We ran GGA-PBEsol on an isolated Cr solute atom in C49 titanium disilicide (Cmcm) and found that its ΔH_sol(Cr on Ti site) is 0.00 eV, its ΔH_sol(Cr on Ti site) at saturation is 1.45 eV and its relaxation volume of Cr on the Ti site is -4.8 Å3.